Compound & Symmetry & Functional & Calculated Eg (HISS) [eV] & Calculated Eg^dir − Eg (HISS) [eV] & expt. \\
\hline
CuBe2BS4 & P-42m & HISS & 3.11 & 0.22 & - \\
LiMgAs & F-43m & HISS & 2.22 & 0.71 & - \\
GaSi2PO2N4 & I-42d & HISS & 5.59 & 0.65 & - \\
cubic BAs & - & HISS & 2.15 & 2.40 & band gap = 1.82 eV (zincblende) \\